PBEsol predicts that a neutral Ge-on-Sn antisite defect (site 1 of 4) in Sn2Ge3 (space group Cm, No. 8) (30 atoms/cell) has a DOS within ~0.4 eV of E_F of 0.080 states/eV per atom.

PBEsol gives a neutral vacant La site (next to 2 Sb and 4 Se) in La2SbSe (space group P4/mmm, No. 123) (32 atoms/cell) a DOS within ~0.4 eV of E_F of 0.374 states/eV per atom.

PET-MAD-S 1.6 (machine-learned potential) predicts that Ti substituting for Nb (14-fold site) in Ta2Nb2W7Mo (space group P3m1) (1 in 6) has a ΔE_sub of -0.28 eV.

PBEsol gives the (010) surface of Cs2NaVO4 (space group P21/m) (15.3 Å film) an E_vac − E_CBM of 1.66 eV.

HSE06 gives a Pt3Si(110) slab (space group C2/m, No. 12) (13.6 Å thick film) (remark: doubtful: it includes the strain energy of another functional's geometry) a surface energy of 1.58 J/m².

r²SCAN gives SnSi2Ge6C (space group Cm) a bulk modulus B of 81 GPa.

HSE06 predicts that an Au4Cu2Zn3(010) slab (space group C2/m, No. 12) (7.6 Å thick film) (remark: doubtful) has a DOS within ~0.2 eV of E_F of 0.276 states/eV per atom.

HSE06 gives a neutral vacant Al site in AlNbCN (space group P3m1, No. 156) (36 atoms per supercell, pure elements as reference) (remark: doubtful: it includes the strain energy of another functional's geometry) an E_form of 2.04 eV.

optPBE-vdW predicts that CaLaNiCu (space group Amm2, No. 38) has a DOS within ~0.2 eV of E_F of 0.771 states/eV per atom and a mean magnitude of the group velocity on the Fermi surface of 3.423 10⁵ m/s.

PET-OMAD-S+D3(BJ) (machine-learned potential) gives BaAl2S2Se2 (space group Cccm, No. 66) a bulk modulus B of 36 GPa.

MACE-MPA-0 (machine-learned potential) gives PdIn4 (space group P4/nbm) a wavenumber of the lowest-lying optical phonon at the Brillouin zone centre (negative if imaginary) of 44.17 1/cm.

HSE06 gives a S dopant on an O site in antiperovskite K3OBr (dopant: S, 12.5%) a unit-cell edge length a of 5.324 angstrom, a ⟨d_NN⟩ (dopant site, 6-fold coordination) of 2.879 angstrom and a lattice volume change on a per-atom basis of 6.011 %.

r²SCAN gives LiInSi2O6 (space group C2/c, No. 15) a calculated band gap E_g of 4.58 eV.

r²SCAN gives a neutral interstitial H atom in Ag8Ga (space group I4/mmm, No. 139) (27 atoms/cell) a DOS within ~0.4 eV of E_F of 0.246 states/eV per atom.

BEEF-vdW gives a neutral Mo-on-Ta antisite defect (next to 2 Mo and 6 W) in Ta3W3Mo2 (space group P-1, No. 2) (32 atoms/cell) a DOS within ~0.4 eV of E_F of 0.500 states/eV per atom.

r2SCAN+SOC predicts that a HfPd2Au(110) slab (space group P4/mmm, No. 123) (12.1 Å thick film) (remark: doubtful: it includes the strain energy of another functional's geometry) has a surface energy of 1.40 J/m².

PBEsol predicts that a Mo dopant on a Ge site (6-fold site) in Ge3N4 (space group I41/amd, No. 141) (substituted fraction x = 1/12) (remark: doubtful: the moment doesn't fit the electron count, so bands are partly filled on this k-mesh) has a total spin moment per cell of 1.778 Bohr magnetons and a highest spin magnetic moment among all atomic sites of 0.985 Bohr magnetons.

LDA predicts that a F dopant on a B site in W2B (space group I4/mcm, No. 140) (substituted fraction x = 1/8) has a DOS within ~0.4 eV of E_F of 0.608 states/eV per atom.

r2SCAN+D3(BJ) predicts that Mg3Zn2 (space group Immm, No. 71) has a DOS within ~0.2 eV of E_F of 0.282 states/eV per atom.

r²SCAN gives a neutral vacant P site in Sc7P3 (space group P63mc, No. 186) (40 atoms/cell) a DOS within ~0.4 eV of E_F of 0.929 states/eV per atom.

PBEsol predicts that a (010)-oriented film of Ta2NbP (approximately 14 Å thick, indexed in the unit cell of the ordered structure) has a work function φ of 4.49 eV.

HSE06+D3(BJ) gives a 2D sheet of NbWS2Te2 (space group Cm, No. 8) (1 layer thick) (remark: doubtful) a work function φ of 5.14 eV.

PBEsol gives an In3GaAsSb3(11-20) slab (space group R3m, No. 160) (4.5 Å thick film) an E_vac − E_CBM of 3.77 eV.

r2SCAN+D3(BJ) predicts that a Nb dopant on a Pd site in B2 PdCu (substituted fraction x = 1/16) (remark: doubtful: the average over energy may be far from the value at the Fermi level itself, and can even change the other way) has a DOS within ~0.4 eV of E_F of 0.460 states/eV per atom.